Computed values

PBEsol run on Ba₂WAuO₆ [C2/m] finished: near-Fermi-level density of states (DOS, window half-width ≈ 0.2 eV) = 0.240 states/eV per atom
PBEsol run on Mo₅Ag₂ [C2/m] finished: near-Fermi-level density of states (DOS, window half-width ≈ 0.2 eV) = 0.783 states/eV per atom